| crystal | method | remark | result | lab value |
|---|---|---|---|---|
| Fm-3m Cu(100)/Fd-3m Ge(100) | r²SCAN+rVV10 | this method failed a lab check: work of separation | ideal work of separation 2.13 J m-2 | - |
| Pd(111) deposited on TiO2(110) (brookite type) | r²SCAN+rVV10 with HSE06 band edges | - | electron Schottky barrier 0.806 eV | Pd on TiO2: Schottky barrier for electrons 0.67 eV (initial value in air, before hydrogen exposure) |
| Fm-3m MgO(100)/P3_121 Te(10-10) | r²SCAN+rVV10 | - | ideal work of separation 0.350 J m-2; minimum distance across the interface d_min 3.00 Å; interfacial dipole energy -0.168 eV | - |
| C2/m NbSb2(001)/Pmc2_1 AlGaN2(100) [wurtzite (11-20)] | r²SCAN+rVV10 | - | minimum distance across the interface d_min 2.10 Å; interfacial dipole energy -0.737 eV | - |
| Fm-3m Co(100) on Fm-3m BaTe(100) | r²SCAN+rVV10 with HSE06 band edges | this method failed a lab check: a barrier's change between two metals on one substrate | electron Schottky barrier 0.240 eV; hole Schottky barrier 1.80 eV | - |
| Fm-3m Li2Te(111)/F-43m CdTe(111)A, fit 3 | r²SCAN+rVV10 | - | ideal work of separation 0.539 J m-2; minimum distance across the interface d_min 2.78 Å; interfacial dipole energy -1.02 eV | - |
| Ta(110) deposited on orthorhombic perovskite-type NaTaO3(010) | r²SCAN+rVV10 | - | interface spacing 1.36 Å | - |
| F-43m AlAs(110)/R-3m KDyS2(10-14) | r²SCAN+rVV10 with HSE06 band edges | 4f levels left out | band offset VBM(film) − VBM(substrate) 1.10 eV; band offset CBM(film) − CBM(substrate) -0.0768 eV | - |